Computed values

orthorhombic ScZn3 intermetallic (Cmcm, #63) was studied in r2SCAN meta-GGA, where its absorption of a small sphere in water (400 to 700 nm) equals 17 μm²/μm³ and its absorption of a small sphere in water (700 to 1350 nm) equals 4.8 μm²/μm³.

ZrTi2CuN (P4/mmm) was studied in r2SCAN meta-GGA, where its absorption of a small sphere in water (400 to 700 nm) equals 15 μm²/μm³ and its absorption of a small sphere in water (700 to 1350 nm) equals 4.9 μm²/μm³.